First-principles data

When TiWRu$_{2}$ in #123 (ε$_{biax}$ = -3% in the (001) plane) is calculated with DFT-PBE (remark: doubtful), the ΔE vs. the undeformed cell is 30.20 meV atom⁻¹.
We ran DFT-PBEsol on Al$_{3}$PAs$_{2}$ in #156 (external pressure of 2 GPa) (remark: without LO-TO splitting) and found that its highest Γ-point phonon frequency is 438 cm⁻¹.